* Ta (space group Im-3m), V replacing Ta at a ⟨100⟩ dislocation of edge character, Burgers vector b = ⟨100⟩, ξ = ⟨011⟩, glide on (011), linear defect density of 1 per 9.3 Å: PBEsol V nearest-neighbour distance at the dislocation core 2.56 Å, Löwdin Q(V), core site 0.29 e, distance r from the core center, most stable site 1.3 Å, ΔV/V (Voronoi) of its most favorable site in the clean core -9.6 %